Calculated properties

When the reaction H(surface) + 1/2 Cl2(g) → Cl(surface) + 1/2 H2(g) on Si(110), with one H on each top Si atom, after replacing 0.8 H per nm² by Cl (1.25 nm² cell) is calculated with HSE06//r2SCAN+rVV10 (remark: r2SCAN+rVV10 missed its lab check on metals), the cumulative average reaction energy up to this coverage, starting from zero is -1.59 eV.
We ran r2SCAN on r2SCAN+rVV10 geometries on a Cl atom (bonded to Sn) of intact adsorbed SnCl4 on clean NiSi(010) slab (Miller indices referred to the Pnma cell with b shortest) (surface concentration Γ = 0.89 nm⁻²) (remark: the thin slab distorts; the surface is metastable, as it has a lower form; partly dissociated, with a bond stretched by over 18%; at best metastable, as a reacted form is lower) and found that its initial-state Bader charge of Cl (no core hole) is -0.55 e.
When a neutral Ca atom interacting with a neutral As atom in vacuum (CM-frame energies, classical scattering off the repulsive wall of the lowest electronic state found) is calculated with scalar-relativistic r2SCAN (remark: not checked against measurements), the σMT(E = 100 eV) is 3.91 Å², the σMT(E = 300 eV) is 2.30 Å², the σMT(E = 1000 eV) is 1.12 Å² and the σMT(E = 3000 eV) is 0.556 Å².
When the reaction Al(N(CH3)2)I* → Al(N(CH3)2)* + I* on Al-terminated θ-CuAl2(001) is calculated with harmonic transition-state theory on rev-vdW-DF2 (remark: this method missed its lab check on barriers; the surface itself rearranges), the log10 of the rate constant of the forward reaction in s⁻¹ at 200 °C is 6.5, the log10 of the rate constant of the forward reaction in s⁻¹ at 300 °C is 7.6, the log10 of the rate constant of the forward reaction in s⁻¹ at 400 °C is 8.3 and the log10 of the reverse rate constant in s⁻¹ at 300 °C, per site at unit coverages is 10.6.